Calculated properties

IrTe2Cl (space group #160); HSE06; calculated minimum direct energy gap 1.68 eV; calculated band gap including spin-orbit coupling 0.54 eV; calculated minimum direct band gap with spin-orbit coupling 1.26 eV
KCaZnF6 (space group #74); HSE06; calculated minimum direct energy gap 2.03 eV
FeSnF6·6H2O (space group R-3); HSE06; calculated minimum direct energy gap 2.62 eV; calculated band gap including spin-orbit coupling 2.59 eV
Sr2CuO2I (space group #166); r2SCAN; calculated minimum direct energy gap 2.77 eV; calculated band gap including spin-orbit coupling 2.76 eV
Rb2NaCuCl6 (space group #225); HSE06; calculated minimum direct energy gap 1.52 eV
KUSbO6 (space group #46); HSE06; calculated minimum direct energy gap 3.40 eV; calculated band gap including spin-orbit coupling 3.22 eV; calculated minimum direct band gap with spin-orbit coupling 3.22 eV
Sr6Sb2O11 (space group #1); HSE06; calculated minimum direct energy gap 4.38 eV; calculated band gap including spin-orbit coupling 4.31 eV; calculated minimum direct band gap with spin-orbit coupling 4.38 eV
Ba4ZrN4 (space group #2); HSE06; calculated minimum direct energy gap 1.85 eV; calculated band gap including spin-orbit coupling 1.84 eV
Cu2MnAsO6 (space group P1); HSE06; calculated minimum direct energy gap 1.20 eV
DyFeGe2O7 (space group #12); HSE06 (remark: 4f levels left out); calculated minimum direct energy gap 4.19 eV
K3Cu3P2 (space group #166); HSE06; calculated minimum direct energy gap 2.08 eV; calculated band gap including spin-orbit coupling 2.07 eV
Na6HfF12 (space group #2); r2SCAN; calculated minimum direct energy gap 0.85 eV; calculated band gap including spin-orbit coupling 0.85 eV